DFT results

According to r2SCAN with spin–orbit coupling + Boltzmann transport with a constant mean free path, Sr2Pt2Cd [Immm] (r2SCAN structure, axes a < b < c) (remark: the same calculation in r2SCAN missed its lab check) has an apparent carrier concentration from the magnitude of the mean Hall coefficient at 295 K of 4.34 ×10²² cm⁻³ and a Hall mobility per nm of mean free path at 295 K of 0.857 cm²/Vs.
At the LAK + Boltzmann transport with a constant mean free path level, YAg₂ [I4/mmm, tetragonal] (r2SCAN structure) (remark: the same calculation in r2SCAN missed its lab check) shows an apparent carrier concentration from the magnitude of the mean Hall coefficient at 295 K of 11.6 ×10²² cm⁻³ and a Hall mobility per nm of mean free path at 295 K of 0.321 cm²/Vs.
According to HSE06 + Boltzmann transport with a constant mean free path, LuRuB4 [Pbam] (r2SCAN structure, axes c < a < b) (remark: the same calculation in r2SCAN missed its lab check) has an apparent carrier concentration from the magnitude of the mean Hall coefficient at 295 K of 0.870 ×10²² cm⁻³ and a Hall mobility per nm of mean free path at 295 K of 1.95 cm²/Vs.
At the r2SCAN with spin–orbit coupling + Boltzmann transport with a constant mean free path level, Zr₅Sb₃S [P6₃/mcm, hexagonal] (r2SCAN structure) (remark: the same calculation in r2SCAN missed its lab check; so anisotropic that a polycrystal's value can lie far from the mean) shows an apparent carrier concentration from the magnitude of the mean Hall coefficient at 295 K of 0.815 ×10²² cm⁻³ and a Hall mobility per nm of mean free path at 295 K of 3.08 cm²/Vs.
At the HSE06 + Boltzmann transport with a constant mean free path level, Pt₅TlSi [P4/mmm, tetragonal] (r2SCAN structure) (remark: the same calculation in r2SCAN missed its lab check) shows an apparent carrier concentration from the magnitude of the mean Hall coefficient at 295 K of 1.44 ×10²² cm⁻³ and a Hall mobility per nm of mean free path at 295 K of 2.93 cm²/Vs.
According to r2SCAN + Boltzmann transport with a constant mean free path, LaIrSi [P2₁3, cubic] (r2SCAN structure) (remark: this method missed its lab check) has an apparent carrier concentration from the magnitude of the mean Hall coefficient at 295 K of 0.733 ×10²² cm⁻³ and a Hall mobility per nm of mean free path at 295 K of 2.53 cm²/Vs.
According to HSE06 + Boltzmann transport with a constant mean free path, MgZn2-type Na₂Ba (r2SCAN structure) (remark: the same calculation in r2SCAN missed its lab check; a lower, magnetic state may exist) has an apparent carrier concentration from the magnitude of the mean Hall coefficient at 295 K of 0.856 ×10²² cm⁻³ and a Hall mobility per nm of mean free path at 295 K of 2.07 cm²/Vs.
At the r2SCAN + Boltzmann transport with a constant mean free path level, bcc elemental thallium (r2SCAN structure) (remark: this method missed its lab check; the lattice has imaginary phonons at 295 K in one or more functionals; the bands' parts of the mean Hall coefficient nearly cancel, so unequal scattering could change even its sign) shows an apparent carrier concentration from the magnitude of the mean Hall coefficient at 295 K of 16.9 ×10²² cm⁻³ and a Hall mobility per nm of mean free path at 295 K of 0.383 cm²/Vs.
According to HSE06 + Boltzmann transport with a constant mean free path, CuAuSn [I4/mmm, tetragonal] (r2SCAN structure) (remark: the same calculation in r2SCAN missed its lab check) has an apparent carrier concentration from the magnitude of the mean Hall coefficient at 295 K of 12.1 ×10²² cm⁻³ and a Hall mobility per nm of mean free path at 295 K of 0.481 cm²/Vs.
According to PBEsol + Boltzmann transport with a constant mean free path, Ca2Pd3Ge [R-3m] (r2SCAN structure) (remark: the same calculation in r2SCAN missed its lab check) has an apparent carrier concentration from the magnitude of the mean Hall coefficient at 295 K of 2.51 ×10²² cm⁻³ and a Hall mobility per nm of mean free path at 295 K of 1.28 cm²/Vs.
At the HSE06 + Boltzmann transport with a constant mean free path level, SrAuSi3 [I4mm] (r2SCAN structure) (remark: the same calculation in r2SCAN missed its lab check; so anisotropic that a polycrystal's value can lie far from the mean) shows an apparent carrier concentration from the magnitude of the mean Hall coefficient at 295 K of 0.727 ×10²² cm⁻³ and a Hall mobility per nm of mean free path at 295 K of 4.60 cm²/Vs.
According to LAK + Boltzmann transport with a constant mean free path, Pt₃Al [Pm3̄m, cubic] (r2SCAN structure) (remark: the same calculation in r2SCAN missed its lab check; the lattice has imaginary phonons at 295 K in one or more functionals) has an apparent carrier concentration from the magnitude of the mean Hall coefficient at 295 K of 3.01 ×10²² cm⁻³ and a Hall mobility per nm of mean free path at 295 K of 2.05 cm²/Vs.
According to HSE06 + Boltzmann transport with a constant mean free path, Cu₃SbSe₄ [I4̄2m, tetragonal] (r2SCAN structure) (remark: the same calculation in r2SCAN missed its lab check; its Fermi surface is small, so slight doping could change this greatly) has an apparent carrier concentration from the magnitude of the mean Hall coefficient at 295 K of 0.124 ×10²² cm⁻³ and a Hall mobility per nm of mean free path at 295 K of 1.10 cm²/Vs.
According to PBEsol + Boltzmann transport with a constant mean free path, Ni3B [Pnma] (r2SCAN structure, axes c < a < b) (remark: the same calculation in r2SCAN missed its lab check) has an apparent carrier concentration from the magnitude of the mean Hall coefficient at 295 K of 8.67 ×10²² cm⁻³ and a Hall mobility per nm of mean free path at 295 K of 0.683 cm²/Vs.
According to r2SCAN with spin–orbit coupling + Boltzmann transport with a constant mean free path, LaCu₂Si₂ [I4/mmm, tetragonal] (r2SCAN structure) (remark: the same calculation in r2SCAN missed its lab check) has an apparent carrier concentration from the magnitude of the mean Hall coefficient at 295 K of 1.85 ×10²² cm⁻³ and a Hall mobility per nm of mean free path at 295 K of 2.21 cm²/Vs.
According to r2SCAN with spin–orbit coupling + Boltzmann transport with a constant mean free path, SrNi₅P₃ [Cmcm, orthorhombic] (r2SCAN structure, axes a < c < b) (remark: the same calculation in r2SCAN missed its lab check) has an apparent carrier concentration from the magnitude of the mean Hall coefficient at 295 K of 12.2 ×10²² cm⁻³ and a Hall mobility per nm of mean free path at 295 K of 0.239 cm²/Vs.